Simulation summary

Crystal, Symmetry, Method, Electron-phonon resistivity at 300 K [μΩ·cm]
tetragonal SrAuIn2Ge, I4mm, GGA-PBEsol, 18